Aurivillius-phase SrBi2Ta2O9 (Cmc21), interstitial Pt | HSE06 (remark: a lower state may be missing; spin-orbit coupling matters here, and is left out; less sure for a partly filled d or f shell; the host's gap is unsure; this method missed its lab check) | (4+/2+) CTL above the VBM: 1.32 eV | (4+/2+) CTL below the CBM: 2.44 eV